Calculated properties

According to DFT (r2SCAN), ordered BaSrTiSe3.5S0.5 (space group P1, #1) has a volume of 30 Å³/atom.